First-principles data

[rev-vdW-DF2] (CH₃)₃CNH₂ on Ru(0001) precovered with 1.3 ethylbenzene molecules per nm², 1.59 nm² cell, PhEt: ethylbenzene: shortest bond from adsorbate N to surface Ru = 2.25 Å, longest C-C bond length within the adsorbate = 1.54 Å, C-N bond length within the adsorbate = 1.50 Å
[r²SCAN on HSE06 geometries] 4H-SiC, Mg–Ti complex (Mg_Si–Ti_Si), 4H polytype, charge 0, spin 1, on the quasi-cubic site of Si and the quasi-cubic site of Si, about C1 symmetry, nucleus: Si with 4 C at 1.85 to 1.88 Å, 1.85 Å from the atom with the most spin (remark: the ground state is unsure; the isotropic part lacks core polarization): isotropic ²⁹Si hyperfine coupling a = 13.6 MHz, axial ²⁹Si hyperfine coupling b (A∥ = a + 2b) = 0.43 MHz
[r²SCAN] Ga-Zn-O in the amorphous phase (Ga:Zn at. ratio 2:1), Zn atom (neighbours O at 1.93, 1.93, 2.05 and 2.25 Å; nearest metal Ga at 3.03 Å; 3.75 Å from the defect) at interstitial H (charge +1; as a hydroxyl; nearest metals Ga at 2.5 Å, Ga at 2.6 Å, Ga at 2.7 Å, Zn at 2.9 Å and Ga at 2.9 Å) (remark: not checked against measurements; a learned potential made the glass; includes a lasting rearrangement of the glass; without the cell's charged background, about 0.2 eV higher per unit of positive charge; with the core hole its sign may differ): initial-state Zn 1s binding-energy shift (relative to its element's mean in the defect-free film) = 0.29 eV, initial-state Zn 1s binding-energy shift (relative to the same atom without the defect) = 0.42 eV
[LAK on r²SCAN geometries] amorphous In-Ga-Zn oxide (In:Ga:Zn = 4:1:1), O atom (bonded to 3 In and 1 Ga; 3.37 Å from the defect) at an O vacancy (charge +2; the missing O was bonded to 3 In; nearest metals In at 2.3 Å, In at 2.4 Å, In at 2.8 Å, In at 3.6 Å and In at 3.6 Å) (remark: such values missed their lab check; a learned potential made the glass; includes a lasting rearrangement of the glass; the sign means little, as η is near 1): quadrupole coupling C_Q of ¹⁷O = 3.49 MHz
[rev-vdW-DF2 on r²SCAN+rVV10 geometries] InGaZnO₄ glass, reaction Ga-O + NH3 → Ga-NH2 + H-O of one molecule with one Ga-O bond, arithmetic mean across 3 typical bonds (remark: barely checked against measurements; a learned potential made the glass; probably about 0.2 eV too low, to judge by coupled cluster on molecules; the search is unsure in glasses with a metal; at some sites the attacked bond doesn't fully break; at some sites it includes a lasting rearrangement of the glass): transition-state energy (relative to the free gas and the empty glass) = 2.49 eV
[r²SCAN+rVV10] a shorted capacitor of polar (Pca21) HfO2 (001) between Rh(110) electrodes, 8 cation planes thick, fcc Rh strained to fit the film, abrupt single-domain model, polarization counted from cubic fluorite, polarized from bottom to top, with one O moved from the film's outermost layer into the electrode at the bottom interface, one per 79 Å², neutral cell (remark: not checked against measurements): distance from the emptied site to the nearest Rh (after relaxation) = 2.07 Å, distance from the emptied site to the nearest O (after relaxation) = 2.48 Å, distance from the emptied site to the nearest Hf (after relaxation) = 2.26 Å, distance from the moved O to the nearest Rh (after relaxation) = 1.89 Å
[transition-state theory on RPBE with r²SCAN+rVV10's prefactor] single Mo adatom at an A step (with a square microfacet) of Au(111) (remark: the same calculation in r2SCAN+rVV10 missed its lab check on barriers; the adatom is metastable, as it's lower once it enters or rearranges the surface): rate per path of hopping along the step's foot (25 °C) = 11000 s⁻¹, rate per path of hopping along the step's foot (100 °C) = 570000 s⁻¹, rate per path of hopping along the step's foot (250 °C) = 5e+07 s⁻¹, rate per path of hopping along the step's foot (400 °C) = 6e+08 s⁻¹
[LAK on r²SCAN geometries] In-Zn-O in the amorphous phase (In:Zn at. ratio 1:3), O atom (bonded to 1 In and 2 Zn; 1.62 Å from the defect) at interstitial H (charge -1; as a hydroxyl; nearest metals Zn at 2.3 Å, Zn at 2.4 Å, Zn at 2.4 Å, In at 2.7 Å and Zn at 2.8 Å) (remark: such values missed their lab check; a learned potential made the glass; it may ionize in a larger cell; metals trap two of the electrons, and in HSE06 such forms are almost never as stable as charge +1; includes a lasting rearrangement of the glass): quadrupole coupling C_Q of ¹⁷O = 2.57 MHz
[HSE06] CaF2 [Fm-3m], interstitial Hf, in the lowest form on its migration path (remark: a rival form or path lies close; not checked against measurements): relaxation volume (charge +2, Fermi level at the valence band top) = 23.5 Å³, relaxation volume (charge +2, Fermi level at the conduction band bottom) = 47.9 Å³
[CCSD(T)//ωB97X-D3(BJ)] the gas-phase dissociative ionization e⁻ + GeCl3(OMe) → GeCl3⁺ + OCH3 + 2 e⁻ (remark: not checked against measurements): thermochemical threshold energy at 0 K = 12.26 eV
[RPBE] cubic NiAl [Pm3̄m], uniaxial strain εzz, z ⊥ (110), εxx = εyy = εxy = 0 (remark: not checked against measurements; in r2SCAN an instability sets in before the peak): ideal strength in uniaxial strain (first peak of the true stress) = 24.3 GPa, engineering tensile strain at the peak stress = 21 %
[G0W0@ωB97X-D3(BJ)//ωB97X-D3(BJ)] gaseous IrOCl4, name: tetrachlorooxoiridium (remark: not checked against measurements): binding energy of occupied level 7 (counted from the highest, with levels of like energy grouped) = 11.9 eV, binding energy of occupied level 8 (counted from the highest, with levels of like energy grouped) = 12.9 eV, binding energy of occupied level 9 (counted from the highest, with levels of like energy grouped) = 13.6 eV, binding energy of occupied level 10 (counted from the highest, with levels of like energy grouped) = 14.1 eV, binding energy of occupied level 11 (counted from the highest, with levels of like energy grouped) = 15.2 eV, binding energy of occupied level 12 (counted from the highest, with levels of like energy grouped) = 15.6 eV
[r²SCAN+rVV10 on rev-vdW-DF2 geometries] bare rutile SnO2(110), ordered monolayer of the sulfonic acid C18H38O3S (R-SO3H → RSO3* + H*, R = octadecyl, H* on a surface anion), 4.66 molecules per nm², 2 per cell (remark: not checked against measurements; sensitive to the slab's thickness; not every molecule is bonded to the surface): reaction energy per molecule (from the uncoated surface and the gas, negative if favourable) = -3.87 eV
[LDA] Sr-doped polar orthorhombic (Pca2_1) Hf₀.₅Zr₀.₅O₂ with Sr on 3.12% of cation sites, compensating vacancies on 1.56% and uncompensated vacancies on 3.12% of the O sites, zero pressure, one Zr₁₆Hf₁₅SrO₆₁ SQS (remark: not checked against measurements): lattice constant a = 5.182 Å, lattice constant b = 5.007 Å, lattice constant c = 5.034 Å
[optB88-vdW//rev-vdW-DF2] the reaction SiH2I2* → SiH2I* + I* on Co/Si-terminated CoSi(100) precovered with 0.6 iPr-dad per nm², 1.56 nm² cell, iPr-dad: 1,4-diisopropyl-1,4-diazabutadiene (remark: not checked against measurements; an adsorbed state may be short-lived; it may split as it lands): reaction energy (each species adsorbed separately) = -0.60 eV
[LAK on r²SCAN geometries] Ga-Zn-O in the amorphous phase (Ga:Zn at. ratio 1:5), Zn atom (bonded to 4 O; 3.90 Å from the defect) at interstitial H (charge -1; as H on metal; nearest metals Zn at 1.6 Å, Zn at 1.7 Å, Zn at 2.4 Å, Zn at 2.4 Å and Zn at 3.0 Å) (remark: such values missed their lab check; a learned potential made the glass; usually not the lowest form at this charge): quadrupole coupling C_Q of ⁶⁷Zn = -19.0 MHz